Computed values

crystal, symmetry, theory, K0 [GPa]
Pd5Pb3 intermetallic, C2/c, DFT-r2SCAN, 112